ordered Ba0.5Ca0.5As (space group P-6m2, hexagonal), (11-20)-oriented surface, 9.5 Å thick layer
functional: HSE06
remark: doubtful: it includes the strain energy of another functional's geometry
surface energy γ: 0.8 J/m2

CoPd12Rh2 (space group C2/m, monoclinic)
functional: HSE06
remark: doubtful: the cells may be in different spin or electronic states, so their differences needn't come from the stated change
average DOS within approximately ±0.4 eV of the Fermi level: 0.570 states/eV per atom

LaAg2Zn (space group R-3m), (11-20) surface, 11.4 Å film
functional: optB88-vdW
remark: doubtful: it includes the strain energy of another functional's geometry
surface energy γ: 1.0 J/m2

C3N2Ti8 (space group C2/m, monoclinic), neutral C_{N} center, 26 atoms per supercell, pure elements as reference
functional: PBEsol
ΔEf: 2.2 eV